HgMg5Se4Te2 in P3m1 by PET-OMat-S (machine-learned potential) → bulk modulus 40 GPa